Calculated properties

With DFT-r2SCAN, we obtain for HfZr2Se4 [C2/m] a hyperbolic bandwidth of 0.06 eV and an average imaginary part of the interband relative permittivity (800–2500 nm) of 21. Calculations on Rh2AgTe4 [Fd-3m] with r2SCAN+rVV10 yield an Ag-4d N(E_F) per eV per Ag atom of 0.11, a Rh-4d N(E_F) per eV per Rh atom of 0.30, a Te-5s N(E_F) per eV per Te atom of 0.004 and a Te-5p N(E_F) per eV per Te atom of 0.51. With DFT-r2SCAN, we obtain for GaCd2Pt [P6_3/mmc] a DOS(E_F) of 0.18 per eV per atom. With r2SCAN+rVV10 shifted to the HSE06 gap, we obtain for ZrAc2Rb2S6 [C2/m] a lowest photon energy with direct absorption coefficient α_dir ≥ 1 μm⁻¹ of 3.46 eV, a computed optical absorption onset relative to E_g of 0.20 eV, a lowest photon energy with direct absorption coefficient α_dir ≥ 10 μm⁻¹ of 3.58 eV, a direct absorption coefficient at 589 nm of 0.00 per μm and a maximum theoretical PV efficiency for a 0.5-micrometer-thick absorber (direct absorption only) of 1.4 %.